Simulation summary

NaCd2AlSe3S (space group Cm) / HSE06 / calculated band gap: 2.5 eV
Bi4AgAu (space group P4/mmm) / PET-OMAD-S (machine-learned potential) / volume per atom: 28 Å^3/atom
Sn2CuCo (space group P-3m1) / MACE-MPA-0 (machine-learned potential) / volume per atom: 18 Å^3/atom
Ir2PtCuAl4 (space group C222) / vdW-DF3-opt1 / calculated band gap: 0.0 eV
V3Ti2C4 (space group C2/m), at 12 GPa / HSE06 / volume per atom: 10 Å^3/atom
NiMoNb2 (space group P4/mmm) / r²SCAN-L / electronic DOS in a window of about ±0.2 eV centered on the Fermi energy: 1.012 states/eV per atom / Fermi velocity averaged over the Fermi surface: 3.058 10⁵ m/s
Li2YBiTe4 (space group P2/m) / rMS-RPBEl / ΔEf: -0.9 eV/atom
ordered Ba0.25Ca0.75O (space group P6_3/mmc) / PBEsol / volume per atom: 15 Å^3/atom